DFT results

1. In<sub>6</sub>NP<sub>3</sub>Sb<sub>2</sub> (No. 156): DFT (r2SCAN) cell parameter a 4.211 Å, unit cell dimension c 20.96 Å, density ρ 5.361 g/cc, mean distance to the closest neighbouring atom 2.519 Å
2. Ba<sub>2</sub>ZrTiO<sub>6</sub> (No. 225), +3% [001] uniaxial strain, lateral dimensions fixed: rigid-ion Morse (force field) total energy per atom referenced to zero strain 8.933 meV/atom, σ<sub>uniaxial</sub> (tensile > 0) 6.522 GPa
3. PbZnTe<sub>2</sub> (No. 156): optB88-vdW theoretical minimum direct energy gap 1.437 eV
4. CuGaTi<sub>2</sub>S<sub>6</sub> (No. 123): MACE-MPA-0 (machine-learned potential) E<sub>f</sub> -0.30 eV/atom
5. K<sub>2</sub>AuBi (No. 216): PET-MAD-S 1.6 (machine-learned potential) lowest optical phonon frequency at Γ (imaginary shown as negative) -31.95 1/cm
6. Pb<sub>2</sub>BiNbO<sub>6</sub> (No. 123), same cell size and shape as Ba<sub>2</sub>BiNbO<sub>6</sub>: vdW-DF-C09 D(E) averaged from about 0.2 eV below to about 0.2 eV above E<sub>F</sub> 0.159 states/eV per atom
7. fluorite-type magnesium fluoride: PBEsol+SOC theoretical band gap E<sub>g</sub> 6.24 eV [measured: MgF2 (P42/mnm): band gap = 12.2 eV]
8. Er3CrGe2 (Pnma): DFT-PBE cell parameter a 11.50 Å, unit-cell parameter b 4.316 Å, unit cell dimension c 10.68 Å
9. antimony triiodide (No. 173): DFT (LDA) theoretical band gap E<sub>g</sub> 1.67 eV [measured: SbI3 (R-3): band gap = 2.2 eV]
10. Pt<sub>2</sub>SbAs (No. 187), -2% biaxial strain parallel to (0001): DFT (r2SCAN) theoretical band gap E<sub>g</sub> 0.00 eV
11. CdMnSe2 (Pm): AM05 largest atomic spin magnetic moment 4.132 μ_B
12. BaMnO2S (P4/mmm): RPBE net spin moment 0.69 Bohr magnetons per atom
13. GeSi<sub>4</sub>C<sub>5</sub> (No. 156): optB88-vdW m<sub>e</sub>* 0.39 m_0
14. cobalt blue (CoAl<sub>2</sub>O<sub>4</sub>): PBE+U atomic volume 9.8 Å^3/atom
15. Cs<sub>2</sub>TlBiBr<sub>6</sub> (No. 225), -1.5% biaxial strain parallel to (001): DFT-PBE atomic volume 43.1 Å^3/atom
16. FeCoPtNi (No. 47), -0.8% biaxial strain parallel to (001): SevenNet-l3i5 (machine-learned potential) total energy per atom referenced to zero strain 1.521 meV/atom, half-trace of the in-plane stress tensor (compression negative) -2.526 GPa
17. Sc<sub>2</sub>GaAlO<sub>6</sub> (No. 146): SevenNet-0 (machine-learned potential) (remark: without LO-TO splitting) ω<sub>max</sub>(Γ) 656 1/cm
18. InAl<sub>2</sub>N<sub>3</sub> (No. 156): DFT-PBEsol Hill shear modulus 85.22 GPa, modulus of elasticity (Hill average) 219.6 GPa, c<sub>11</sub> 306.9 GPa, c<sub>12</sub> 107.2 GPa, c<sub>13</sub> 88.20 GPa
19. HfMoO<sub>5</sub> (No. 6): PET-OMAD-S+D3(BJ) (machine-learned potential) atomic volume 13.2 Å^3/atom
20. W<sub>4</sub>MnSi (No. 124): DFT-PBE net spin moment 0.14 Bohr magnetons per atom
21. InGa<sub>2</sub>AlO<sub>6</sub> (No. 146): MACE-MPA-0+D3(BJ) (machine-learned potential) lowest optical phonon frequency at Γ (imaginary shown as negative) 144.8 1/cm
22. Er<sub>2</sub>CuAl<sub>3</sub> (No. 166), uniaxial strain ε = -0.8% along [0001]: SevenNet-0 (machine-learned potential) total energy per atom referenced to zero strain 0.361 meV/atom, σ<sub>uniaxial</sub> (tensile > 0) -0.774 GPa
23. zinc telluride (No. 160): hybrid DFT (HSE06) theoretical minimum direct energy gap 2.392 eV [measured: ZnTe (F-43m): band gap = 2.26 eV (298 K)]
24. KAg<sub>2</sub>NbS<sub>4</sub> (No. 121): DFT-PBE lowest optical phonon frequency at Γ (imaginary shown as negative) 29.12 1/cm